DFT results

[a collision-limit estimate on PBE0-D3(BJ)] the gas-phase reaction TiF4(NH2Me) → TiF4 + MeNH2 (remark: not checked against measurements): log10 of an upper bound on the high-pressure rate constant in s⁻¹ (200 °C) = 8.4, log10 of an upper bound on the high-pressure rate constant in s⁻¹ (300 °C) = 10.0, log10 of an upper bound on the high-pressure rate constant in s⁻¹ (400 °C) = 11.1
[DFT (r2SCAN)] TiB₂ in #191, Hᵢ defect, most stable site, H next to 1 B and 3 Ti, H taken from H2 gas (remark: not checked against measurements): solution energy (without zero-point energy) = 1.54 eV, solution energy (with zero-point energy) = 1.65 eV